Calculated properties

Q: What does vdW-DF-cx give for KNa2P in Fm-3m, #225?
A: The hole effective mass (harmonic mean over directions) is 0.341 mₑ.

Task: estimate the DFT (r2SCAN) result for BaSrGa2F10 in C2, #5 (remark: doubtful).
Answer: hole effective mass (harmonic mean over directions) 8.407 mₑ

Q: What does DFT (r2SCAN) give for CdZn4Se4Te in Imm2, #44?
A: The hole effective mass (harmonic mean over directions) is 0.562 mₑ.

Task: estimate the DFT (r2SCAN) result for Ga2AlNP2 in I-4m2, #119.
Answer: hole effective mass (harmonic mean over directions) 0.302 mₑ

Q: What does PBEsol+D3(BJ) give for SbTeCl in P3m1, #156?
A: The hole effective mass (harmonic mean over directions) is 0.667 mₑ.

Task: estimate the r2SCAN+D3(BJ) result for In2Ga2Se5Te in Cm, #8.
Answer: hole effective mass (harmonic mean over directions) 0.521 mₑ

Q: What does TM give for MgNiO3 in R-3, #148 (remark: doubtful)?
A: The hole effective mass (harmonic mean over directions) is 6.242 mₑ.

Task: estimate the PBEsol+D3(BJ) result for ordered InP0.75As0.25 in P3m1, #156 (remark: doubtful: the gap is so narrow that the bands may be inverted).
Answer: hole effective mass (harmonic mean over directions) 0.069 mₑ

Task: estimate the DFT (r2SCAN) result for Cs2Rb2HgBi2 in R-3m, #166 (remark: doubtful).
Answer: hole effective mass (harmonic mean over directions) 1.211 mₑ

Q: What does rVV10 give for ZrSn3S7Se in Pm, #6 (remark: doubtful)?
A: The hole effective mass (harmonic mean over directions) is 0.500 mₑ.

Task: estimate the DFT (r2SCAN) result for NaBGeO4 in I-4, #82.
Answer: hole effective mass (harmonic mean over directions) 2.493 mₑ

Task: estimate the r2SCAN+rVV10 result for Hf2ZrNi3PdAs4 in Cm.
Answer: hole effective mass (harmonic mean over directions) 0.574 mₑ and alloy formation enthalpy from the I-42m parent compounds Hf2ZrNi4As4 and Hf2ZrPd4As4 5.322 meV/atom